DFT results

With HSE06, we obtain for Ni3 Sn1 (space group No. 194) (uniaxially strained by +2.4% along [1-100]) a lowest zone-center optical phonon frequency (negative if imaginary) of 94.96 cm^-1.
With PBEsol, we obtain for Ag1 Cu2 Ru1 (space group No. 216) a lowest zone-center optical phonon frequency (negative if imaginary) of 150.3 cm^-1.
Calculations on Be3 Mg1 Se1 Te3 (space group No. 160) with GFN1-xTB (tight binding) yield a lowest zone-center optical phonon frequency (negative if imaginary) of 49.96 cm^-1.
With r2SCAN, we obtain for ScPd2Au (space group P4/mmm) a lowest zone-center optical phonon frequency (negative if imaginary) of 117.8 cm^-1, a phonon-limited basal-plane resistivity at room temperature of 17.44 uOhm cm, a phonon contribution to the c-axis resistivity at room temperature of 10.88 uOhm cm, a λ_e-ph of 0.115 and an electron mean free path (EMFP) at room temperature of 42.73 nm.
With SevenNet-l3i5 (machine-learned potential), we obtain for Ba1 S6 Ta2 (space group No. 162) a lowest zone-center optical phonon frequency (negative if imaginary) of 41.86 cm^-1.
With HSE06, we obtain for Ag1 Ca1 Ga1 La1 (space group No. 216) (at the lattice parameters of CaLaCuGa) a lowest zone-center optical phonon frequency (negative if imaginary) of 80.28 cm^-1.
With r2SCAN, we obtain for cubic BAs (space group F-43m) (+2% biaxial strain in the (110) plane, other dimensions held) a lowest zone-center optical phonon frequency (negative if imaginary) of 660.8 cm^-1.
With PBEsol, we obtain for Sn2 Zn1 Zr1 (space group No. 123) a lowest zone-center optical phonon frequency (negative if imaginary) of 73.24 cm^-1.